| Crystal | Case | Functional | Remark | Shortest interfacial N-Ta bond, adsorbate N to substrate Ta [Å] | Shortest interfacial H-Ta bond, adsorbate H to substrate Ta [Å] | Largest Si-N bond length change upon adsorption [Å] | Largest C-N bond length change upon adsorption [Å] | Largest C-H bond length change upon adsorption [Å] |
|---|---|---|---|---|---|---|---|---|
| trimethyl(pyrrolidino)silane adsorbed on bare θ-TaN(0001), ending in Ta | coverage 1.12 × 10¹⁴ cm⁻², molecular state | r²SCAN+rVV10 | the surface is metastable, as it has a lower form; at best metastable, as a reacted form is lower in r2SCAN+rVV10 | 2.44 | 2.27 | 0.093 | 0.051 | 0.020 |